First-principles data

- IrPd5Ni6 (space group Pmm2): MACE-MPA-0 (machine-learned potential) (remark: without LO-TO splitting) highest zone-center phonon frequency 245 cm⁻¹
- Mg2Cd2S3Te (space group R3m): DFT (r2SCAN) (remark: without LO-TO splitting) highest zone-center phonon frequency 379 cm⁻¹
- BiLa4SbSe2 (space group P2/m): SevenNet-l3i5 (machine-learned potential) (remark: without LO-TO splitting) highest zone-center phonon frequency 145 cm⁻¹
- GaCoMn2 (space group P4/mmm): DFT (PBEsol) (remark: without LO-TO splitting) highest zone-center phonon frequency 308 cm⁻¹
- Ag4Au3 (space group Immm): EAM (force field) (remark: without LO-TO splitting) highest zone-center phonon frequency 163 cm⁻¹
- Pd2Sn3 (space group P63/mmc): DFT (PBEsol) (remark: without LO-TO splitting) highest zone-center phonon frequency 188 cm⁻¹
- Zr4Si2CN (space group P-3m1): DFT (PBEsol) (remark: without LO-TO splitting) highest zone-center phonon frequency 576 cm⁻¹
- AuFe2Sc3 (space group P4/mmm): DFT (PBEsol) (remark: without LO-TO splitting) highest zone-center phonon frequency 315 cm⁻¹